Within DFT-r2SCAN, VBi₂₅O₄₀ (C2) is found to have a heat of formation of -1.36 eV atom⁻¹. Within DFT-r2SCAN, PaCN (C2/m) is found to have a heat of formation of -1.18 eV atom⁻¹. Within r2SCAN+rVV10, Gd4IrTe3 (P21/m) is found to have a heat of formation of -1.42 eV atom⁻¹. Within DFT-r2SCAN, silicon mononitride (P6₃/mmc) is found to have a heat of formation of -0.82 eV atom⁻¹. RhY₃Sb₃ (P3m1) was studied in DFT-PBEsol, where its heat of formation equals -1.08 eV atom⁻¹. Sn₂Ir (Cmce) was studied in DFT-r2SCAN, where its heat of formation equals -0.27 eV atom⁻¹. GaIn₂CsSb₂Te₂ (I4̄m2) was studied in r2SCAN+rVV10, where its heat of formation equals -0.53 eV atom⁻¹. CdHgSi₂As₄ (Pc) was studied in DFT-r2SCAN, where its heat of formation equals -0.12 eV atom⁻¹. Al₂GaFeMn₂ (P4/mmm) was studied in DFT-r2SCAN, where its heat of formation equals -0.25 eV atom⁻¹. Within HSEsol, Li₂NaGe₃SeS₅ (P1̄) is found to have a heat of formation of -0.78 eV atom⁻¹. Zr₂U₃C₅ (C2/m) (spin polarization neglected) was studied in DFT-r2SCAN, where its heat of formation equals -0.54 eV atom⁻¹. Y4MnS7 (Cm) was studied in r2SCAN+rVV10, where its heat of formation equals -2.18 eV atom⁻¹. orthorhombic CuSrO₂ was studied in r2SCAN+U+rVV10, where its heat of formation equals -2.00 eV atom⁻¹. Within r2SCAN+rVV10, PaCs₂O₃ (Cmcm) is found to have a heat of formation of -2.65 eV atom⁻¹. Zr₅Y₂O₁₃ (P1) was studied in PBE0, where its heat of formation equals -3.62 eV atom⁻¹. Th3Tl5 (Cmcm) was studied in r2SCAN+rVV10, where its heat of formation equals -0.28 eV atom⁻¹.